{"formula": "PtTa(001)", "sg": "Pmma, orthorhombic", "case": "10.0 Å film", "xc": "hybrid DFT (HSE06)", "work function [eV]": 3.9}
{"formula": "SnNiSb(0001)", "sg": "R-3m, rhombohedral", "case": "21.1 Å film", "xc": "r2SCAN+rVV10", "work function [eV]": 4.7}
{"formula": "NbTaTi2C4(110)", "sg": "P4mm, tetragonal", "case": "6.6 Å film", "xc": "r2SCAN+SOC", "work function [eV]": 3.7}
{"formula": "TiMo2Ga2", "sg": "P4/mbm", "case": "(100) surface, 13.3 Å film", "xc": "DFT-LDA", "work function [eV]": 4.6}
{"formula": "Hf6N5(110)", "sg": "C2/m, monoclinic", "case": "13.7 Å film", "xc": "r2SCAN+rVV10", "work function [eV]": 3.7}
{"formula": "Zr5Sc4(110)", "sg": "I4/mmm, tetragonal", "case": "20.2 Å film", "xc": "mBEEF", "work function [eV]": 3.0}
{"formula": "In3Pd2Ca2(100)", "sg": "C2/m, monoclinic", "case": "9.5 Å film", "xc": "hybrid DFT (HSE06)", "work function [eV]": 3.4}
{"formula": "PtSi2(100)", "sg": "Pnnm, orthorhombic", "case": "11.3 Å film", "xc": "HSE12+SOC", "work function [eV]": 5.0}